Calculations on a surface Zn atom (bonded to 4 O; 1.3 Å below the adsorbate-free surface's top heavy atom) beside the adsorbed product of the step OH* + HCOOH → O2CH* + H2O on hydroxyl-terminated wurtzite ZnO(0001) with bridging OH at a surface density of 5.6 nm⁻² (0.92 nm⁻² coverage) with r2SCAN ΔSCF on r2SCAN+rVV10 geometries (remark: the slab has an unscreened polarization field; the product may have lower forms) yield a final-state (screening) part of the Zn 2p3/2 shift (relative to the substrate's own line) of 0.21 eV.